Computed values

[HSE06 on r2SCAN+rVV10 geometries] HfO2 (polar orthorhombic Pca2₁) doped with Bi on 6.25% of the cation sublattice and charge-balanced by vacancies on 1.56% of O sites, cell relaxed to zero stress, single Hf30Bi2O63 SQS, lowest-energy polarization inversion path found with no imposed uniformity, 32 f.u.: calculated band-gap energy (at the transition state) = 3.78 eV
[hybrid DFT (HSE06)] tetragonal (P42/nmc) ZrO2 with Al on 6.25% of the cation sites and V on 6.25% of the cation sites, stress-free, one quasi-random Zr28Al2V2O64 cell (remark: the same calculation in r2SCAN+rVV10 missed its lab check; the tetragonal cell is distorted, and is tetragonal only on average): mean static dielectric constant at fixed strain = 31.2, minimum principal value of the static relative permittivity tensor at fixed strain = 20.2, intermediate principal component of the static permittivity tensor (clamped) = 34.7, largest eigenvalue of the static dielectric tensor at fixed strain = 38.8
[r2SCAN-D4//ωB97X-D3(BJ)] gas-phase reaction MoO2Cl2 + C6H5OH → MoO2(OC6H5)Cl + HCl, second reactant: a molecular model of a phenolic hydroxyl; surface modeled: an oxidised carbon mask, or a resist (remark: not checked against measurements): enthalpic barrier at 298 K from infinitely separated reactants along the singlet reaction path = 31.7 kJ/mol
[ωB97M-V//r2SCAN+rVV10] surface site with coordination number 5 on α-AlF3(01-12), reaction Al* + 3 F* + HI(g) → Al vacancy + AlF2I(g) + HF(g) at a top Al atom (originally bonded to 5 F), in-plane supercell area: 1.92 nm2 (remark: r2SCAN+rVV10 missed its lab check on which materials etch): ΔE_rxn per atom removed (overall reaction) = 5.78 eV